Calculated properties

Within LAK, Sr₄Sb₄BiP₃ [I4mm, #107] (remark: doubtful: it includes the strain energy of another functional's geometry) is found to have an energy of mixing from SrSbP and SrSbBi in the P4/nmm structure of 39.11 meV/atom.